{"formula": "CuAuAg3", "sg": "C2/c", "xc": "GGA-PBEsol", "remark": "doubtful: the cell and its end members may not have kept one structure", "ΔH_mix relative to Au₂Ag₃ (Immm) and Cu₂Ag₃ (Immm) [meV per atom]": -2.043}